Computed values

Within r²SCAN+rVV10//rev-vdW-DF2, CH₃CH₂CH(a) → CH₃CH₂C(a) + H(a) on the Ni(111) facet (remark: not checked against measurements) is found to have a ΔE_rxn (species adsorbed separately) of -0.53 eV. Within rev-vdW-DF2//r²SCAN+rVV10, the reaction [C6H6N]* + MoO2Cl2 → Cl* + [C6H6N]MoO2Cl at a full inhibitor layer of aniline (bound by aniline + OH* → C6H6N* + H2O; 4.2 per nm²), less one molecule per cell, on a-HfO₂ with an OH site density of 6.7 sites/nm² (lateral cell area: 1.19 nm²) (remark: not checked against measurements; one patch of a glass that a learned potential made) is found to have a ΔE_rxn (separated reactants → separated products) of -0.25 eV.